{"formula": "α-cristobalite SiO2(101) surface with 4.9 single silanol groups per nm²", "case": "band of the O-H stretch of weakly hydrogen-bonded OH bonded to Si (the lower in wavenumber of 2 such; 4 modes per cell) at the reacting site after the step O-SiMe3* + BCl3 → O-BCl2* + SiMe3Cl (earlier: SiMe3(NMe2) binds at O-H and loses NMe2 as HNMe2), simulation cell of 1.6 nm²", "xc": "r2SCAN+rVV10", "remark": "such values missed their lab check in r2SCAN+rVV10; the product may have lower forms; rough for a hydrogen-bonded group", "anharmonic wavenumber estimated from a Morse potential [cm-1]": 3550}